LAK on r²SCAN geometries gives a Ga atom (neighbours O at 1.81, 1.84 and 1.87 Å; nearest metal Ga at 2.87 Å; 1.84 Å from the defect) with the most spin in its sphere at an O vacancy (charge +1; the missing O was bonded to 1 In, 2 Ga and 1 Zn; nearest metals Ga at 1.8 Å, Zn at 2.1 Å, In at 2.3 Å, Ga at 2.3 Å and Ga at 3.4 Å) in a-InGaZnO4 (remark: not checked against measurements; a learned potential made the glass; it may ionize in a larger cell; the isotropic part lacks core polarization; this form is never the stable one in HSE06) a Ga-69 isotropic HFCC of 1693 MHz, a ⁶⁹Ga principal hyperfine coupling (smallest in magnitude) of 1633 MHz, a ⁶⁹Ga hyperfine coupling A_yy (intermediate-magnitude principal value) of 1636 MHz and a gallium-69 principal hyperfine parameter A of largest magnitude of 1811 MHz. LAK on r²SCAN geometries gives a Ga atom (neighbours O at 1.84, 1.84 and 1.94 Å; nearest metal Ga at 3.01 Å; 1.75 Å from the defect) with the most spin in its sphere at an O vacancy (charge +1; the missing O was bonded to 3 Ga; nearest metals Ga at 1.8 Å, Ga at 1.9 Å, Ga at 2.9 Å, Zn at 3.7 Å and Ga at 3.7 Å) in amorphous gallium zinc oxide with an atomic Ga:Zn ratio of 5:1 (remark: not checked against measurements; a learned potential made the glass; the isotropic part lacks core polarization; this form is never the stable one in HSE06) a Ga-69 isotropic HFCC of 3172 MHz, a ⁶⁹Ga principal hyperfine coupling (smallest in magnitude) of 3092 MHz, a ⁶⁹Ga hyperfine coupling A_yy (intermediate-magnitude principal value) of 3094 MHz and a gallium-69 principal hyperfine parameter A of largest magnitude of 3330 MHz.